DFT results

When SrCu(SeO₃)₂ (C2/c, No. 15) is calculated with DFT (r2SCAN) (remark: the magnetic order is undecided), the site magnetic moment (max.) is 0.66 μB, the magnetisation μ_0M is 0.00 T and the energy of the lowest non-ferromagnetic order relative to the ferromagnetic state is 0.0 meV per magnetic atom. When HgAl2Te4 (I-42m) is calculated with hybrid DFT (HSE06), the calculated band gap is 1.78 eV.